Task: estimate the r²SCAN+rVV10 result for a surface Hf atom (bonded to 6 O, and to O of the adsorbate; 1.8 Å below the adsorbate-free surface's top heavy atom) beside the adsorbed product of the step O-Ta(NtBu)(NEt2)2* + H2O → O-Ta(NtBu)(NEt2)(OH)* + HNEt2 (earlier: Ta(NtBu)(NEt2)3 binds at O-H and loses NEt2 as HNEt2) on surface-hydroxylated m-HfO<sub>2</sub>(-111) (2.3 OH_t and 2.3 OH_br per nm²) (coverage 0.76 × 10¹⁴ cm⁻²) (remark: the product may have lower forms).
Answer: shortest Hf–O bond length 2.04 Å, max. Hf-O bond distance 2.27 Å and bond length between surface Hf and adsorbate O 2.22 Å